* InGaZnO4 (amorphous, low density, 5.24 g/cm³), O atom (neighbours Ga at 1.81 Å (which has 3 O), Zn at 1.97 Å (4 O), Zn at 1.99 Å (4 O); 2.62 Å from the defect) at an O vacancy (charge +1; the missing O was bonded to 2 Ga and 1 Zn; nearest metals Ga at 1.8 Å, Ga at 1.8 Å, Zn at 2.2 Å, Ga at 3.2 Å and In at 3.4 Å): HSE06 on r2SCAN geometries (remark: a learned potential made the glass; this form is never the stable one in HSE06) Ns↑ − Ns↓ in the atom's PAW sphere 0.007 electrons, p contribution to the atom's net spin in its projector augmented-wave (PAW) sphere 0.061 electrons
* amorphous InZnO_x (In/Zn = 1/2), In atom (neighbours O at 2.08, 2.09, 2.11, 2.17 and 2.20 Å; nearest metal Zn at 3.05 Å; 4.82 Å from the defect) at an O vacancy (charge +1; the missing O was bonded to 2 In and 2 Zn; nearest metals In at 2.0 Å, Zn at 2.3 Å, Zn at 2.5 Å, In at 2.7 Å and Zn at 3.2 Å): LAK on r2SCAN geometries (remark: a learned potential made the glass; it may ionize in a larger cell; this form is never the stable one in HSE06) Ns↑ − Ns↓ in the atom's PAW sphere 0.001 electrons, p contribution to the atom's net spin in its projector augmented-wave (PAW) sphere 0.001 electrons, on-site d spin population (PAW sphere) 0.001 electrons
* amorphous In-Ga-Zn-O (In:Ga:Zn = 3:2:1), H atom (neighbours Ga at 1.91 Å (which has 4 O), In at 2.43 Å (4 O); nearest O at 2.13 and 2.41 Å) with the most spin in its sphere at interstitial H (charge 0; as H on metal; nearest metals Ga at 1.9 Å, In at 2.4 Å, In at 2.5 Å, In at 2.6 Å and Ga at 2.9 Å): LAK on r2SCAN geometries (remark: a learned potential made the glass; this form is never the stable one in HSE06) Ns↑ − Ns↓ in the atom's PAW sphere 0.273 electrons
* amorphous In-Ga-Zn-O (In:Ga:Zn = 2:1:2), Zn atom (neighbours O at 1.89, 1.91 and 1.98 Å; nearest metal Ga at 2.88 Å; 1.9 Å from the defect) at an O vacancy (charge +1; the missing O was bonded to 1 In, 1 Ga and 1 Zn; nearest metals Ga at 1.7 Å, Zn at 1.9 Å, In at 2.1 Å, Zn at 3.3 Å and In at 3.4 Å): r2SCAN meta-GGA (remark: a learned potential made the glass; this form is never the stable one in HSE06) Ns↑ − Ns↓ in the atom's PAW sphere 0.022 electrons, p contribution to the atom's net spin in its projector augmented-wave (PAW) sphere 0.038 electrons, on-site d spin population (PAW sphere) 0.018 electrons
* amorphous In-Ga-Zn-O (In:Ga:Zn = 1:2:1), Ga atom (neighbours O at 1.82, 1.87, 1.89 and 1.89 Å; nearest metal Zn at 2.79 Å; 3.69 Å from the defect) at interstitial H (charge 0; as H on metal; nearest metals Zn at 1.6 Å, Ga at 2.6 Å, Zn at 3.2 Å, Ga at 3.4 Å and In at 3.4 Å): LAK on r2SCAN geometries (remark: a learned potential made the glass; the structure isn't a minimum in HSE06; this form is never the stable one in HSE06) Ns↑ − Ns↓ in the atom's PAW sphere -0.003 electrons, p contribution to the atom's net spin in its projector augmented-wave (PAW) sphere -0.001 electrons, on-site d spin population (PAW sphere) 0.002 electrons
* amorphous GaZnO_x (Ga/Zn = 1/2), Ga atom (neighbours O at 1.80, 1.87, 1.88 and 1.88 Å; nearest metal Zn at 2.99 Å; 4.92 Å from the defect) at an O vacancy (charge +1; the missing O was bonded to 3 Ga; nearest metals Ga at 1.6 Å, Ga at 1.9 Å, Ga at 2.4 Å, Zn at 3.5 Å and Zn at 3.7 Å): LAK on r2SCAN geometries (remark: a learned potential made the glass; this form is never the stable one in HSE06) Ns↑ − Ns↓ in the atom's PAW sphere 0.002 electrons, p contribution to the atom's net spin in its projector augmented-wave (PAW) sphere 0.003 electrons, on-site d spin population (PAW sphere) 0.001 electrons
* amorphous In-Ga-Zn oxide (In:Ga:Zn = 1:3:2), Zn atom (neighbours O at 1.93, 2.03, 2.03 and 2.05 Å; nearest metal Ga at 2.73 Å; 4.69 Å from the defect) at an O vacancy (charge +1; the missing O was bonded to 1 In, 1 Ga and 2 Zn; nearest metals Ga at 1.6 Å, Zn at 1.8 Å, In at 2.6 Å, Zn at 2.8 Å and Ga at 3.4 Å): r2SCAN meta-GGA (remark: a learned potential made the glass; this form is never the stable one in HSE06) Ns↑ − Ns↓ in the atom's PAW sphere 0.003 electrons, p contribution to the atom's net spin in its projector augmented-wave (PAW) sphere 0.003 electrons, on-site d spin population (PAW sphere) 0.003 electrons
* amorphous In-Ga-Zn-O (In:Ga:Zn = 1:4:1), Zn atom (neighbours O at 1.82, 1.97 and 1.99 Å; nearest metal Zn at 2.78 Å; 2.02 Å from the defect) at an O vacancy (charge +1; the missing O was bonded to 1 Ga and 2 Zn; nearest metals Ga at 1.8 Å, Zn at 2.0 Å, Zn at 2.3 Å, Ga at 3.2 Å and Ga at 3.5 Å): LAK on r2SCAN geometries (remark: a learned potential made the glass; this form is never the stable one in HSE06) Ns↑ − Ns↓ in the atom's PAW sphere 0.010 electrons, p contribution to the atom's net spin in its projector augmented-wave (PAW) sphere 0.017 electrons, on-site d spin population (PAW sphere) 0.016 electrons
* amorphous In-Ga-Zn-O (In:Ga:Zn = 1:3:6), Ga atom (neighbours O at 1.83, 1.83 and 1.90 Å; nearest metal Zn at 2.79 Å; 1.55 Å from the defect) with the most spin in its sphere at an O vacancy (charge +1; the missing O was bonded to 1 Ga and 3 Zn; nearest metals Ga at 1.6 Å, Zn at 2.0 Å, Zn at 2.0 Å, Zn at 2.6 Å and Zn at 3.5 Å): HSE06 on r2SCAN geometries (remark: a learned potential made the glass; this form is never the stable one in HSE06) Ns↑ − Ns↓ in the atom's PAW sphere 0.091 electrons, p contribution to the atom's net spin in its projector augmented-wave (PAW) sphere 0.117 electrons, on-site d spin population (PAW sphere) 0.010 electrons
* amorphous InGaO_x (In/Ga = 3/1), In atom (neighbours O at 2.08, 2.09, 2.17, 2.17, 2.25 and 2.33 Å; nearest metal Ga at 3.38 Å; 4.96 Å from the defect) at an O vacancy (charge +1; the missing O was bonded to 2 In and 1 Ga; nearest metals Ga at 1.8 Å, In at 2.1 Å, In at 2.7 Å, In at 2.9 Å and In at 3.7 Å): LAK on r2SCAN geometries (remark: a learned potential made the glass; this form is never the stable one in HSE06) Ns↑ − Ns↓ in the atom's PAW sphere 0.002 electrons, p contribution to the atom's net spin in its projector augmented-wave (PAW) sphere 0.002 electrons, on-site d spin population (PAW sphere) 0.001 electrons
* amorphous In-Ga oxide (In:Ga = 1:5), Ga atom (neighbours O at 1.84, 1.86 and 1.90 Å; nearest metal Ga at 2.91 Å; 1.82 Å from the defect) with the most spin in its sphere at an O vacancy (charge +1; the missing O was bonded to 3 Ga; nearest metals Ga at 1.8 Å, Ga at 1.8 Å, Ga at 2.0 Å, Ga at 3.3 Å and Ga at 3.5 Å): LAK on r2SCAN geometries (remark: a learned potential made the glass; this form is never the stable one in HSE06) Ns↑ − Ns↓ in the atom's PAW sphere 0.115 electrons, p contribution to the atom's net spin in its projector augmented-wave (PAW) sphere 0.110 electrons, on-site d spin population (PAW sphere) 0.005 electrons
* amorphous In-Ga oxide (In:Ga = 1:2), O atom (neighbours Ga at 2.07 Å (which has 5 O), In at 2.19 Å (5 O), In at 2.24 Å (6 O), In at 2.57 Å (6 O); 1.59 Å from the defect) at an O vacancy (charge +1; the missing O was bonded to 1 In and 2 Ga; nearest metals Ga at 1.7 Å, In at 1.9 Å, Ga at 2.3 Å, In at 2.7 Å and Ga at 3.5 Å): r2SCAN meta-GGA (remark: a learned potential made the glass; this form is never the stable one in HSE06) Ns↑ − Ns↓ in the atom's PAW sphere 0.012 electrons, p contribution to the atom's net spin in its projector augmented-wave (PAW) sphere 0.065 electrons
* amorphous GaZnO_x (Ga/Zn = 1/1), O atom (neighbours Ga at 1.84 Å (which has 3 O), Ga at 1.86 Å (4 O), Zn at 2.14 Å (4 O); 1.97 Å from the defect) at an O vacancy (charge +1; the missing O was bonded to 2 Ga and 1 Zn; nearest metals Ga at 1.5 Å, Ga at 2.0 Å, Zn at 2.1 Å, Ga at 3.3 Å and Ga at 3.4 Å): HSE06 on r2SCAN geometries (remark: a learned potential made the glass; this form is never the stable one in HSE06) Ns↑ − Ns↓ in the atom's PAW sphere 0.004 electrons, p contribution to the atom's net spin in its projector augmented-wave (PAW) sphere 0.054 electrons
* amorphous GaZnO_x (Ga/Zn = 5/1), O atom (neighbours Ga at 1.81 Å (which has 4 O), Zn at 1.90 Å (4 O), Zn at 1.97 Å (5 O); 2.46 Å from the defect) at an O vacancy holding two H (charge +1; as unbonded H and H on metal; the missing O was bonded to 3 Ga; nearest metals Ga at 1.7 Å, Ga at 2.1 Å, Ga at 2.5 Å, Ga at 3.0 Å and Ga at 3.4 Å): LAK on r2SCAN geometries (remark: a learned potential made the glass; this form is never the stable one in HSE06) Ns↑ − Ns↓ in the atom's PAW sphere 0.003 electrons, p contribution to the atom's net spin in its projector augmented-wave (PAW) sphere 0.057 electrons
* amorphous InZnO_x (In/Zn = 1/1), O atom (neighbours Zn at 1.99 Å (which has 4 O), In at 2.22 Å (5 O), In at 2.24 Å (6 O), In at 2.24 Å (6 O); 2.52 Å from the defect) with the most spin in its sphere at interstitial H (charge 0; as H on metal; nearest metals Zn at 1.7 Å, Zn at 1.8 Å, In at 2.4 Å, Zn at 3.2 Å and In at 3.3 Å): HSE06 on r2SCAN geometries (remark: a learned potential made the glass; the structure isn't a minimum in HSE06; this form is never the stable one in HSE06) Ns↑ − Ns↓ in the atom's PAW sphere 0.004 electrons, p contribution to the atom's net spin in its projector augmented-wave (PAW) sphere 0.160 electrons
* amorphous In-Ga-Zn oxide (In:Ga:Zn = 1:1:4), O atom (neighbours Zn at 1.92 Å (which has 4 O), Zn at 2.01 Å (4 O), In at 2.18 Å (4 O), In at 2.21 Å (6 O); 3.31 Å from the defect) at an O vacancy (charge +1; the missing O was bonded to 2 In and 2 Zn; nearest metals In at 1.7 Å, Zn at 2.0 Å, Zn at 2.3 Å, Ga at 3.0 Å and In at 3.1 Å): LAK on r2SCAN geometries (remark: a learned potential made the glass; this form is never the stable one in HSE06) Ns↑ − Ns↓ in the atom's PAW sphere 0.004 electrons, p contribution to the atom's net spin in its projector augmented-wave (PAW) sphere 0.049 electrons
* amorphous In-Ga-Zn-O (In:Ga:Zn = 2:1:1), O atom (neighbours Ga at 1.98 Å (which has 4 O), Zn at 2.02 Å (3 O), In at 2.17 Å (5 O), In at 2.25 Å (6 O); 2.52 Å from the defect) at an O vacancy (charge +1; the missing O was bonded to 2 In and 2 Zn; nearest metals Zn at 1.9 Å, Zn at 2.0 Å, In at 2.4 Å, In at 2.5 Å and Ga at 3.3 Å): HSE06 on r2SCAN geometries (remark: a learned potential made the glass; it may ionize in a larger cell; this form is never the stable one in HSE06) Ns↑ − Ns↓ in the atom's PAW sphere 0.010 electrons, p contribution to the atom's net spin in its projector augmented-wave (PAW) sphere 0.029 electrons
* amorphous Ga2O3, O atom (neighbours Ga at 1.83 Å (which has 4 O), Ga at 1.87 Å (4 O), Ga at 2.02 Å (6 O); 2.6 Å from the defect) at interstitial H (charge 0; as unbonded H; nearest metals Ga at 2.6 Å, Ga at 2.9 Å, Ga at 2.9 Å, Ga at 2.9 Å and Ga at 3.0 Å): LAK on r2SCAN geometries (remark: a learned potential made the glass; the structure isn't a minimum in HSE06; this form is never the stable one in HSE06) Ns↑ − Ns↓ in the atom's PAW sphere 0.002 electrons, p contribution to the atom's net spin in its projector augmented-wave (PAW) sphere 0.035 electrons
* amorphous In-Ga-Zn-O (In:Ga:Zn = 2:3:1), In atom (neighbours O at 2.07, 2.07, 2.16, 2.19 and 2.26 Å; nearest metal Ga at 3.02 Å; 2.3 Å from the defect) at an O vacancy (charge +1; the missing O was bonded to 1 In and 2 Ga; nearest metals Ga at 1.8 Å, In at 2.3 Å, Ga at 2.6 Å, Ga at 3.4 Å and Ga at 3.8 Å): r2SCAN meta-GGA (remark: a learned potential made the glass; this form is never the stable one in HSE06) Ns↑ − Ns↓ in the atom's PAW sphere 0.012 electrons, p contribution to the atom's net spin in its projector augmented-wave (PAW) sphere 0.008 electrons, on-site d spin population (PAW sphere) 0.003 electrons
* amorphous In-Ga-Zn-O (In:Ga:Zn = 5:1:3), H atom (neighbours Ga at 1.68 Å (which has 3 O), In at 2.13 Å (5 O); nearest O at 2.74 and 2.75 Å) at an O vacancy holding one H (charge 0; as H on metal; the missing O was bonded to 2 In, 1 Ga and 1 Zn; nearest metals Ga at 2.0 Å, In at 2.1 Å, In at 2.2 Å, Zn at 2.4 Å and In at 3.4 Å): r2SCAN meta-GGA (remark: a learned potential made the glass; this form is never the stable one in HSE06) Ns↑ − Ns↓ in the atom's PAW sphere 0.022 electrons
* amorphous GaZnO_x (Ga/Zn = 2/1), Zn atom (neighbours O at 1.91, 1.95, 1.97 and 2.07 Å; nearest metal Ga at 2.98 Å; 3.6 Å from the defect) at an O vacancy holding one H (charge 0; as H on metal; the missing O was bonded to 2 Ga and 1 Zn; nearest metals Zn at 1.6 Å, Ga at 1.9 Å, Ga at 2.2 Å, Zn at 3.3 Å and Zn at 3.6 Å): r2SCAN meta-GGA (remark: a learned potential made the glass; this form is never the stable one in HSE06) Ns↑ − Ns↓ in the atom's PAW sphere -0.002 electrons, p contribution to the atom's net spin in its projector augmented-wave (PAW) sphere -0.002 electrons, on-site d spin population (PAW sphere) 0.003 electrons
* amorphous InGaO_x (In/Ga = 1/1), In atom (neighbours O at 2.05, 2.06 and 2.08 Å; nearest metal In at 3.19 Å; 1.56 Å from the defect) with the most spin in its sphere at an O vacancy holding one H (charge 0; as H on metal; the missing O was bonded to 3 In and 1 Ga; nearest metals In at 1.6 Å, Ga at 2.2 Å, In at 2.3 Å, In at 3.3 Å and Ga at 3.6 Å): r2SCAN meta-GGA (remark: a learned potential made the glass; this form is never the stable one in HSE06) Ns↑ − Ns↓ in the atom's PAW sphere 0.107 electrons, p contribution to the atom's net spin in its projector augmented-wave (PAW) sphere 0.094 electrons, on-site d spin population (PAW sphere) 0.006 electrons
* amorphous In-Ga-Zn-O (In:Ga:Zn = 2:1:3), In atom (neighbours O at 2.06, 2.07, 2.08, 2.18 and 2.28 Å; nearest metal Ga at 3.27 Å; 4.31 Å from the defect) at an O vacancy (charge +1; the missing O was bonded to 2 In and 2 Zn; nearest metals Zn at 2.0 Å, In at 2.1 Å, In at 2.4 Å, Zn at 2.8 Å and In at 3.4 Å): HSE06 on r2SCAN geometries (remark: a learned potential made the glass; it may ionize in a larger cell; this form is never the stable one in HSE06) Ns↑ − Ns↓ in the atom's PAW sphere 0.004 electrons, p contribution to the atom's net spin in its projector augmented-wave (PAW) sphere 0.000 electrons, on-site d spin population (PAW sphere) 0.000 electrons
* amorphous GaZnO_x (Ga/Zn = 1/5), Ga atom (neighbours O at 1.85, 1.86 and 1.87 Å; nearest metal Zn at 3.05 Å; 1.67 Å from the defect) with the most spin in its sphere at an O vacancy (charge +1; the missing O was bonded to 1 Ga and 2 Zn; nearest metals Ga at 1.7 Å, Zn at 1.9 Å, Zn at 2.0 Å, Ga at 3.1 Å and Zn at 3.2 Å): LAK on r2SCAN geometries (remark: a learned potential made the glass; this form is never the stable one in HSE06) Ns↑ − Ns↓ in the atom's PAW sphere 0.073 electrons, p contribution to the atom's net spin in its projector augmented-wave (PAW) sphere 0.091 electrons, on-site d spin population (PAW sphere) 0.006 electrons